Simulation summary

r²SCAN+rVV10 gives a SiO2/Si(001) stack, rough model (remark: not checked against measurements) an out-of-plane electronic dielectric constant of the film of 2.13. r²SCAN+rVV10 gives a cubic ZrO2(110) (distorted by relaxation)/cubic Fe(110) stack (remark: this method missed its lab check) an out-of-plane electronic dielectric constant of the film of 5.02.